Calculated properties

With r2SCAN with HSE06's shift, we obtain for non-crystalline Al0.4Ta0.4Ti0.2Ox (remark: a learned potential made the glass) a theoretical Tauc bandgap E_g of 4.32 eV and a refractive index at a wavelength of 633 nm of 2.017.

Calculations on non-crystalline phosphorus-selenium (10 at.% P and 90 at.% Se) with r2SCAN with HSE06's shift (remark: a learned potential made the glass; this method failed a lab check: Tauc gap, between like materials) yield a theoretical Tauc bandgap E_g of 1.42 eV.

Calculations on non-crystalline silicon aluminum calcium oxynitride (Si0.69Al0.17Ca0.14O1.183N0.394) with r2SCAN with HSE06's shift (remark: a learned potential made the glass) yield a theoretical Tauc bandgap E_g of 5.86 eV and a refractive index at a wavelength of 633 nm of 1.678.

With r2SCAN with HSE06's shift, we obtain for non-crystalline Zn0.5Si0.3W0.2Ox (remark: a learned potential made the glass) a theoretical Tauc bandgap E_g of 4.43 eV and a refractive index at a wavelength of 633 nm of 1.779.